* SrPbTi2O6 in #123, under 12 GPa: PBEsol (remark: doubtful) conduction-band effective mass 0.57 m0
* Pb3ZrTi2O9 in Pmm2, +2% biaxial strain in the (010) plane: r2SCAN (remark: doubtful) conduction-band effective mass 1.27 m0
* ordered Sn0.25Si0.25Ge0.5O2 in #12, C2/m configuration, 33% heteroatomic pairs: r2SCAN conduction-band effective mass 0.28 m0
* HfGeSi4N8 in #6, (001) biaxial strain, ε = +1.2%: PBEsol conduction-band effective mass 0.78 m0
* MgGe3Zn2O6 in #156: r2SCAN conduction-band effective mass 0.43 m0
* ScBN2 in #156: PBE (remark: doubtful) conduction-band effective mass 2.01 m0
* ordered Hf0.5Zr0.5S0.75Se1.25 in #156, (0001) biaxial strain, ε = +2%: r2SCAN conduction-band effective mass 0.55 m0
* SnGa4Se7 in #7, -0.5% uniaxial strain parallel to [001]: PBEsol conduction-band effective mass 0.25 m0
* Cd4HgS5 in Imm2: PBEsol conduction-band effective mass 0.08 m0
* Sc4YBN6 in #156: PBEsol conduction-band effective mass 0.39 m0
* GaAlSe3 in #31: PBEsol conduction-band effective mass 0.18 m0
* ordered W0.25Mo0.75S0.75Te1.25 in #6, (001) biaxial strain, ε = +1.6%: PBEsol conduction-band effective mass 0.60 m0
* tetragonal copper(I) tetraiodomercurate(II), (100) biaxial strain, ε = +1.2%: PBEsol conduction-band effective mass 0.16 m0
* YLu2ScO6 in #146: LAK conduction-band effective mass 0.56 m0
* Sc2InGaO6 in R3: LDA conduction-band effective mass 0.43 m0
* half-Heusler ZrCoSb in F-43m: WC conduction-band effective mass 1.74 m0
* aluminum monoselenide, nanosheet: r2SCAN+SOC (remark: doubtful) conduction-band effective mass 0.50 m0
* NaLaPI in #123: PBE conduction-band effective mass 0.18 m0
* molybdenum diselenide, nanosheet, uniaxial strain of +1.2% in the sheet plane, transverse to the shortest primitive vector: GFN1-xTB (tight binding) conduction-band effective mass 0.59 m0
* Sn2BiTaO6 in #25: rVV10 conduction-band effective mass 0.59 m0
* Ge11Si in Cm: mBJ (remark: doubtful) conduction-band effective mass 0.12 m0
* MgZn2O3 in #156, under 8 GPa: PBE conduction-band effective mass 0.22 m0
* Rb2MnTe2 in #72, under 4 GPa: PBEsol (remark: doubtful) conduction-band effective mass 4.32 m0
* PbGeO2 in #8, cell parameters taken from SnGeO2: LDA conduction-band effective mass 0.51 m0